## Cu3AgBr4 (P-43m, no. 215)
r²SCAN+D3(BJ) results
remark: doubtful: it includes the strain energy of another functional's geometry
heat of formation: -0.43 eV per atom

## Pd2InGa (Fm-3m, no. 225)
hybrid DFT (HSE06) results
remark: doubtful: it includes the strain energy of another functional's geometry
heat of formation: -0.69 eV per atom

## Ga3BP3As (Amm2, no. 38)
DFT-PBEsol results
heat of formation: -0.24 eV per atom

## AuInTe4 (C2/m)
DFT (r2SCAN) results
heat of formation: -0.16 eV per atom

## Ti2GaN (P63/mmc)
RPA@r²SCAN results
heat of formation: -1.22 eV per atom

## Ba6SnS8 (Fm-3m)
SCAN results
remark: doubtful: it includes the strain energy of another functional's geometry
heat of formation: -2.01 eV per atom

## Ba4B2O6BrCl (P3m1, no. 156)
r²SCAN+D3(BJ)-ATM results
heat of formation: -3.06 eV per atom

## Hf3S2SeTe3 (R3, no. 146)
hybrid DFT (HSE06) results
remark: doubtful: it includes the strain energy of another functional's geometry
heat of formation: -1.32 eV per atom